r2SCAN+rVV10//rev-vdW-DF2 predicts that the reaction Ru(Me-amd)* → Ru* + Me-amd* on Ru(10-15) precovered with 13.3 O per nm² (1.35 nm² cell, Me-amd: N,N'-dimethylacetamidinate) (remark: the same calculation in rev-vdW-DF2 missed its lab check on clean surfaces' barriers; the layer rearranges into a higher form than its reference, and a lower one may exist; the search may have missed a lower arrangement of the layer; no saddle, and the path may rise further; the top lies below the separated reactants or products) has an E_max(proposed path) − E(separately adsorbed products) of -0.07 eV. r2SCAN-D4//rev-vdW-DF2 predicts that solid Hg(S2CNMe2)2 (molecular crystal in the C2/c structure, primitive cell of 2 formula units) (remark: the same calculation in rev-vdW-DF2 missed its lab check on differences between like compounds; melting and decomposition are ignored; this method overstates metal-organics' vapor pressures, on average over tenfold; the molecule's bonding changes as it leaves the crystal; a very soft mode may overstate the entropy and pressure) has a vapour pressure at 25 °C expressed as log₁₀(p/Pa) of -7.4, a vapour pressure at 175 °C expressed as log₁₀(p/Pa) of 1.2, a vapour pressure at 225 °C expressed as log₁₀(p/Pa) of 2.9, a vapour pressure at 275 °C expressed as log₁₀(p/Pa) of 4.3 and a sublimation temperature at 1 Torr vapor pressure of 473 K. HSE06+D3(BJ) predicts that the H interstitial near the amorphous HfO2/monolayer WSe2 interface (5.3 Å from interface 1 in a-HfO2, bonded to 1 O for q = +1 and to 3 Hf for q = -1) (remark: one site in one model; its depth differs with its charge) has a total spin magnetisation in charge state +1 of 0.00 μ_B, a nearest-neighbour distance of the H atom (H–O), q = +1 of 0.983 Å and an IAO charge on the hydrogen atom (q = +1) of 0.37 e. harmonic transition-state theory on RPBE//rev-vdW-DF2 predicts that the reaction Ti(N(CH3)2)3(Cp)* → Ti(cyclo[CCHCHCHCH])(N(CH3)2)3* + H* on Si-terminated C54-TiSi2(111) precovered with 13.2 H per nm² (slab area 1.82 × 10⁻¹⁴ cm² per cell) (remark: the layer has a lower arrangement that the search missed; the surface itself rearranges; counts from the reactant's rearranged layer; the top may be too high, as its layer is in a higher form than the reactant's; the search may have missed a lower arrangement of the layer; may include a further rebuilding of the surface; may be too fast, as any rise to the separated fragments isn't counted) has a log₁₀ of the reaction probability per gas-surface collision at 300 °C, without blocking by the layer of -33.5.